Computed values

r²SCAN gives In2NbVO8 (C2/m, no. 12) (2/2 SL) a mean distance from V to its 4 nearest neighbours of 1.729 Å and a mean distance from Nb to its 4 nearest neighbours of 1.848 Å.